Computed values

BiIn10Sn4 (space group I4/m, #87) was studied in DFT-PBEsol, where its lowest optical phonon at the zone centre (negative if imaginary) equals 19.55 cm⁻¹.
Within PET-OMAD-S+D3(BJ) (machine-learned potential), Se4SnZr (space group P2_1/m, #11) is found to have a lowest optical phonon at the zone centre (negative if imaginary) of 47.86 cm⁻¹.